| Compound | System | Method | Remark | Result |
|---|---|---|---|---|
| Nb in place of Li at the 180° domain wall on (11-20) in R3c LiNbO3 | the Y wall, charge +4, defect at (0.25, 0.25, 0.25) of the non-polar parent's rhombohedral cell, one defect per 82 Å² of wall | r2SCAN on r2SCAN+rVV10 geometries | not checked against measurements; uncorrected for its images' field, which can attract the wall | Ea for the wall step through the defect, easier direction 1.233 eV; activation energy for the domain wall to step through the defect (harder direction) 1.242 eV; overall barrier to wall passage through the defect, lower-barrier direction 1.276 eV; overall barrier to wall passage through the defect, higher-barrier direction 1.356 eV |
| Ta in place of Zr at the 180° domain wall on (010) in polar orthorhombic (Pca21) ZrO2 | with the tetragonal pattern reversed and the polar layers in register, which is locally Pbca, charge +1, defect at (0, 0, 0) of the non-polar parent's cell, one defect per 54 Å² of wall, wall moving with oxygen crossing the cation plane | PBEsol on r2SCAN+rVV10 geometries | not checked against measurements; uncorrected for its images' field, which can attract the wall | Ea for the wall step through the defect, easier direction 0.779 eV; activation energy for the domain wall to step through the defect (harder direction) 0.790 eV; overall barrier to wall passage through the defect, lower-barrier direction 0.815 eV; overall barrier to wall passage through the defect, higher-barrier direction 0.815 eV |
| Hf(Zr) substitutional point defect at the 180° domain wall with (110) wall plane in FE orthorhombic Pca2_1 Hf₀.₅Zr₀.₅O₂ | with the tetragonal pattern reversed and the polar layers in register, cations ordered in planes that alternate along c, charge 0, defect at (0.5, 0, 0.5) of the non-polar parent's cell, one defect per 74 Å² of wall, wall moving with oxygen crossing the cation plane | PBEsol on r2SCAN+rVV10 geometries | not checked against measurements; depends on the cell's width | Ea for the wall step through the defect, easier direction 0.226 eV; activation energy for the domain wall to step through the defect (harder direction) 0.255 eV; overall barrier to wall passage through the defect, lower-barrier direction 0.270 eV; overall barrier to wall passage through the defect, higher-barrier direction 0.276 eV; energy barrier for moving the defect-free domain wall over the same wall area 0.256 eV |
| substitutional F on the O site at the 180° domain wall lying in the (100) plane of tetragonal PbTiO₃ | under SrTiO₃ epitaxial constraint on a and b, charge state +1, defect at (0.5, 0, 0.5) in paraelectric-cell coordinates, wall area per defect 65 Å², wall advancing as a flat plane | HSE06 on r2SCAN+rVV10 geometries | not checked against measurements; uncorrected for its images' field, which can attract the wall; may not be converged with the cell's length | Ea for the wall step through the defect, easier direction 0.558 eV; activation energy for the domain wall to step through the defect (harder direction) 0.558 eV; overall barrier to wall passage through the defect, lower-barrier direction 0.558 eV; overall barrier to wall passage through the defect, higher-barrier direction 0.558 eV |
| Si-for-Al substitution at the (112̄0) 180° domain wall of wurtzite-structure AlN | armchair polarity-inversion boundary, defect charge +1, one per 107 Å² of interface, migration without kinks or bulging | r2SCAN+rVV10 | not checked against measurements; uncorrected for its images' field, which can attract the wall | Ea for the wall step through the defect, easier direction 2.628 eV; activation energy for the domain wall to step through the defect (harder direction) 2.628 eV; overall barrier to wall passage through the defect, lower-barrier direction 2.633 eV; overall barrier to wall passage through the defect, higher-barrier direction 2.633 eV |
| C-for-N substitution at the (101̄0) 180° domain wall of wurtzite-structure AlN | zigzag IDB*, +4% biaxial strain perpendicular to c, q = -1, 94 Å² of wall per defect, moving wall constrained to stay flat | HSE06 on r2SCAN+rVV10 geometries | not checked against measurements; uncorrected for its images' field, which can attract the wall | Ea for the wall step through the defect, easier direction 1.860 eV; activation energy for the domain wall to step through the defect (harder direction) 1.874 eV; overall barrier to wall passage through the defect, lower-barrier direction 2.029 eV; overall barrier to wall passage through the defect, higher-barrier direction 2.053 eV |
| H(O) substitutional point defect at the 180° domain wall with (010) wall plane in FE orthorhombic Pca2_1 HfO₂ | locally Pbca wall with tetragonal-mode reversal but no polar-layer shift, moving with O going through the metal plane, one q = +1 defect per 53 Å² of wall, located at (0.25, 0.75, 0.25) in the non-polar parent cell, 3-fold O site | r2SCAN+rVV10 | not checked against measurements; uncorrected for its images' field, which can attract the wall | Ea for the wall step through the defect, easier direction 0.782 eV; activation energy for the domain wall to step through the defect (harder direction) 0.868 eV; overall barrier to wall passage through the defect, lower-barrier direction 0.976 eV; overall barrier to wall passage through the defect, higher-barrier direction 0.977 eV |
| Al in place of Hf at the 180° domain wall on (010) in polar orthorhombic (Pca21) HfO2 | with the tetragonal pattern reversed and the polar layers in register, which is locally Pbca, at +1% biaxial strain across the polar axis, charge -1, defect at (0, 0, 0) of the non-polar parent's cell, one defect per 53 Å² of wall, wall moving with oxygen crossing the cation plane | r2SCAN+rVV10 | not checked against measurements; uncorrected for its images' field, which can attract the wall | Ea for the wall step through the defect, easier direction 0.671 eV; activation energy for the domain wall to step through the defect (harder direction) 0.928 eV; overall barrier to wall passage through the defect, lower-barrier direction 1.154 eV; overall barrier to wall passage through the defect, higher-barrier direction 1.155 eV |
| vacancy on the O sublattice at the 180° ferroelectric domain wall on (010) in polar orthorhombic (Pca2₁) HfO₂ | defect of charge +1 at the 3-coordinated O site (0.25, 0.75, 0.25) in paraelectric parent coordinates, one per 53 Å² of wall, tetragonal pattern unreversed, polar layers unshifted, oxygen staying within its cation tetrahedron as the wall advances | HSE06 on r2SCAN+rVV10 geometries | not checked against measurements; a lower form on the path isn't counted; uncorrected for its images' field, which can attract the wall | Ea for the wall step through the defect, easier direction 0.025 eV; activation energy for the domain wall to step through the defect (harder direction) 0.027 eV; overall barrier to wall passage through the defect, lower-barrier direction 0.327 eV; overall barrier to wall passage through the defect, higher-barrier direction 0.336 eV |
| Hf-for-Al substitution at the (213̄0) 180° domain wall of wurtzite-structure AlN | IDB* wall with one kink per 2.5 unit cells, moving by kink propagation, q = +1, wall area per defect 82 Å² | r2SCAN on r2SCAN+rVV10 geometries | not checked against measurements; uncorrected for its images' field, which can attract the wall | Ea for the wall step through the defect, easier direction 0.759 eV; activation energy for the domain wall to step through the defect (harder direction) 0.768 eV; overall barrier to wall passage through the defect, lower-barrier direction 1.078 eV; overall barrier to wall passage through the defect, higher-barrier direction 1.083 eV |
| paired Y_Hf and V_O at the 180° DW on (010) in o-Hf₀.₅Zr₀.₅O₂ (Pca2_1) | Pbca-like wall with tetragonal mode reversed and polar layers in registry, layered cation order along c, q = +1, defect pair at (0, 0, 0) and (0.25, -0.25, -0.25) in the nonpolar parent cell, 3-fold coordinated O site, one pair per 53 Å² of wall, wall motion with O passing through the cation plane | PBEsol on r2SCAN+rVV10 geometries | not checked against measurements; the defect partly reverses its neighbours; the defect changes its form as the wall passes; a layer can be half reversed, so the wall's places are only nominal; the defect's form is only metastable; a lower path may be missing; a well on the path isn't counted; an upper bound; uncorrected for its images' field, which can attract the wall | Ea for the wall step through the defect, easier direction 1.143 eV; activation energy for the domain wall to step through the defect (harder direction) 1.193 eV; overall barrier to wall passage through the defect, lower-barrier direction 1.235 eV; overall barrier to wall passage through the defect, higher-barrier direction 1.334 eV |
| Gd in place of Hf at the 180° domain wall on (010) in polar orthorhombic (Pca21) Hf0.5Zr0.5O2 | with the tetragonal pattern reversed and the polar layers in register, which is locally Pbca, cations ordered in planes that alternate along c, charge -1, defect at (0, 0, 0) of the non-polar parent's cell, one defect per 53 Å² of wall, wall moving with oxygen crossing the cation plane | HSE06 on r2SCAN+rVV10 geometries | not checked against measurements; uncorrected for its images' field, which can attract the wall | Ea for the wall step through the defect, easier direction 0.947 eV; activation energy for the domain wall to step through the defect (harder direction) 0.986 eV; overall barrier to wall passage through the defect, lower-barrier direction 0.947 eV; overall barrier to wall passage through the defect, higher-barrier direction 0.986 eV |